* hexagonal MoS₂(0001) on hexagonal BeO(0001)A: r2SCAN+rVV10 work of separation W_sep 0.397 J/m2, shortest interfacial contact distance 3.03 angstrom, interface dipole -0.0406 eV
* monolayer GaSe on Au(111): r2SCAN+rVV10 W_ad (unrelaxed) 0.478 J/m2, height of the monolayer above the substrate surface 3.04 angstrom, work function Φ of the contact 5.32 eV, vacuum level (VL) shift due to the added sheet -0.915 eV
* hexagonal BN(0001) on hexagonal Al₅C₃N(0001): r2SCAN+rVV10 work of separation W_sep 0.380 J/m2, shortest interfacial contact distance 3.39 angstrom, interface dipole -0.312 eV
* cubic InP(110) on monoclinic Ba₃As₁₄(010), coincidence cell 2: r2SCAN+rVV10 work of separation W_sep 0.619 J/m2, shortest interfacial contact distance 2.72 angstrom, interface dipole 0.466 eV
* iron monoaluminide (FeAl) (P4/mmm, #123): r2SCAN shear modulus 57 GPa, Young's modulus E 146 GPa [expt.: FeAl (ordered bcc, Pm-3m): Young's modulus 263 GPa]
* GaAs0.3125Sb0.6875/In0.125Al0.875As on In0.2325Ga0.7675As(001): HSE06+SOC conduction band discontinuity ΔE_c (positive if higher in the second layer) -0.0435 eV, valence band discontinuity ΔE_v (positive if higher in the first layer) 1.21 eV, computed band gap of the first layer 0.731 eV, computed band gap of the second layer 1.90 eV
* Fm-3m Pt(111) on C2/c Ta2O5(100): r2SCAN+rVV10 shortest interfacial contact distance 2.10 angstrom, interface dipole 0.485 eV
* PbHfₓTi₁₋ₓO₃ (x = 0.25)/SrSnO₃ interface grown on BaHf₀.₂₅Ti₀.₇₅O₃(001): a dielectric-dependent hybrid+SOC (remark: this method failed a lab check: barrier for electrons) conduction band discontinuity ΔE_c (positive if higher in the second layer) 0.214 eV
* Pnma Co2Si(001) on F-43m ZnTe(110): r2SCAN+rVV10 (remark: this method failed a lab check: work of separation) work of separation W_sep 1.68 J/m2
* Mg₃Si₄O₁₀(OH)₂ in bilayer form: r2SCAN+rVV10 ideal work of separation 0.248 J/m2, shear stiffness 21.9 GPa/nm, van der Waals gap (nucleus to nucleus) 2.67 angstrom
* film of Lu on In₂AsP(001): r2SCAN energy per unit interface area -2.71 J/m2
* cubic BaSe(100)/half-Heusler YPtSb(100) heterostructure: r2SCAN+rVV10 with HSE06 band edges valence band discontinuity ΔE_v (positive if higher in the film) -2.65 eV, conduction band discontinuity ΔE_c (positive if higher in the film) -0.629 eV
* Ni(001)/A-type sesquioxide-type La₂O₃(0001): r2SCAN+rVV10 (remark: this method failed a lab check: a work of adhesion's change between two substrates) work of separation W_sep 1.52 J/m2, work of adhesion (capped at twice the metal surface energy) 1.52 J/m2, contact angle θ 119 °
* trigonal CaMg₂N₂(0001) on tetragonal Ba₂SnO₄(001): r2SCAN+rVV10 work of separation W_sep 0.683 J/m2, shortest interfacial contact distance 2.08 angstrom, interface dipole 1.64 eV
* trigonal Ti₂O(0001)/cubic C(111): r2SCAN+rVV10 with HSE06 band edges (remark: this method failed a lab check: a barrier's change between two metals on one substrate) n-SBH 4.17 eV, p-SBH 1.14 eV
* face-centered cubic Au(111)/cubic CsBr(110): r2SCAN+rVV10 with HSE06 band edges (remark: this method failed a lab check: a barrier's change between two metals on one substrate) n-SBH 3.40 eV, p-SBH 2.16 eV
* hexagonal WC(101̄0) on cubic BAs(110): r2SCAN+rVV10 (remark: this method failed a lab check: work of separation) work of separation W_sep 2.52 J/m2
* tetragonal TiAl₃(101)/tetragonal SnO₂(101): r2SCAN+rVV10 with HSE06 band edges (remark: this method failed a lab check: a barrier's change between two metals on one substrate) n-SBH -0.241 eV, p-SBH 3.09 eV
* Fm-3m SrTe(100) on Fm-3m Mg2Sn(110): r2SCAN+rVV10 work of separation W_sep 0.688 J/m2, shortest interfacial contact distance 3.10 angstrom, interface dipole -1.35 eV
* BaCdFP (P4/nmm, #129): HSE06 HSE06 hole complexity factor 3.1, HSE06 hole effective mass along the lightest direction 0.51 m₀, smallest HSE06 direct gap between the top two valence bands near the band edge 0.05 eV, assured hole Fermi surface complexity factor (HSE06) 3.1, assured DOS mass m_d* for holes from HSE06 1.61 m₀
* cubic Lu₂Ti₂O₇(110)/cubic InP(110) heterostructure: r2SCAN+rVV10 with HSE06 band edges valence band discontinuity ΔE_v (positive if higher in the film) -2.33 eV, conduction band discontinuity ΔE_c (positive if higher in the film) 0.564 eV
* hexagonal Si₃N₄(101̄0)/monoclinic MnPS₃(001) heterostructure: r2SCAN+rVV10 with HSE06 band edges valence band discontinuity ΔE_v (positive if higher in the film) 0.296 eV, conduction band discontinuity ΔE_c (positive if higher in the film) 3.10 eV
* cubic NaCl(100) on cubic GaP(100): r2SCAN+rVV10 work of separation W_sep 0.452 J/m2, shortest interfacial contact distance 2.94 angstrom, interface dipole -1.10 eV
* P-31m Li2ZrF6(10-10) on P3221 SiO2(01-11): r2SCAN+rVV10 work of separation W_sep 0.437 J/m2, shortest interfacial contact distance 1.61 angstrom, interface dipole -0.243 eV